When Al₂TiRu₃ [P3̄m1] is calculated with DFT-LDA (remark: doubtful: it includes the strain energy of another functional's geometry), the excess enthalpy over a mechanical mixture of Pm3̄m RuAl and Pm3̄m RuTi is -47.79 meV atom⁻¹.